{"formula": "tetragonal Cd4SbAsI2", "sg": "No. 82", "xc": "r2SCAN+SOC", "Cd2AsI–Cd2SbI mixing energy (I-42d endmembers as reference) [meV per atom]": 1.800}